Calculated properties

Task: estimate the r2SCAN result for YScAg4 intermetallic in C2/m (+1% biaxial strain in the (010) plane).
Answer: density of states within about 0.2 eV of the Fermi level 0.387 states/eV per atom, energy relative to the unstrained cell 1.356 meV/atom and mean in-plane stress, positive in tension 1.118 GPa

Q: What does vdW-DF2 give for V3W5 in Im-3m?
A: The density of states within about 0.2 eV of the Fermi level is 0.607 states/eV per atom.

Task: estimate the PBEsol result for Ba2Zn3 in Immm.
Answer: density of states within about 0.2 eV of the Fermi level 0.607 states/eV per atom, shear modulus (Hill average) 12.67 GPa, Young's modulus (Hill average) 32.93 GPa, Drude plasma energy (mean over directions) 3.512 eV, resistivity times mean free path, ρλ (mean over directions) 20.74 10⁻¹⁶ Ω m² and Poisson's ratio (Hill average) 0.300

Q: What does vdW-DF3-opt1 give for SnGe7C2 in I-4m2?
A: The density of states within about 0.2 eV of the Fermi level is 0.177 states/eV per atom.

Task: estimate the LDA result for CaCu2Sn2 intermetallic in C2/m.
Answer: density of states within about 0.2 eV of the Fermi level 0.368 states/eV per atom

Task: estimate the r2SCAN result for Ta2W2Mo intermetallic in I4mm (+1% uniaxial strain along [100]).
Answer: density of states within about 0.2 eV of the Fermi level 0.492 states/eV per atom, energy relative to the unstrained cell 1.669 meV/atom and uniaxial stress, positive in tension 3.245 GPa

Task: estimate the LDA result for magnesium platinum aluminum silicide (Mg3PtAl3Si2) in P-62m.
Answer: density of states within about 0.2 eV of the Fermi level 0.231 states/eV per atom

Task: estimate the HSE12s result for SrCaRh4Sn4 intermetallic in Cmmm.
Answer: density of states within about 0.2 eV of the Fermi level 0.277 states/eV per atom